Simulation summary

1. aqueous [WO2(C2H4O2)(OH)2(H2O)], distorted octahedral, singlet, ligand bound by 1 carboxyl O, protonated at carboxyl O; ligand, in any protonation state: acetate: B3LYP-D4/C-PCM with no outer waters bond length from W to the ligand's carboxyl O 2.349 Å, shortest bond length from W to oxo 1.729 Å, longest bond length from W to oxo 1.763 Å, bond length from W to hydroxide 1.931 Å, bond length from W to water 2.319 Å